Calculations on N_As at the perfect screw dislocation in GaAs (space group F-43m) (Burgers vector 1/2⟨110⟩, line along ⟨110⟩, core structure: glide set, reconstructed with a double period, one defect per 16.0 Å of line) with DFT-r2SCAN yield a N nearest-neighbour distance at the dislocation core (q = 0) of 1.84 angstrom, a Loewdin partial charge of the nitrogen atom at the dislocation core, for overall defect charge 0 of -0.79 e, a lowest-energy site to core center distance (q = 0) of 0.9 angstrom and an excess Voronoi cell volume in the defect-free core at its preferred segregation site (charge state 0) of 5.6 %.

With DFT-r2SCAN, we obtain for Ge-site N impurity at the 30-degree Shockley partial dislocation in Ge (space group Fd-3m) (Burgers vector 1/6⟨112⟩, line along ⟨110⟩, glide plane (111), core structure: glide set, with its core atoms paired along the line, one defect per 16.1 Å of line) a shortest interatomic distance from N in the bulk crystal (charge state -1) of 1.94 angstrom and a q_Löwdin(N), bulk, defect charge -1 of -0.76 e.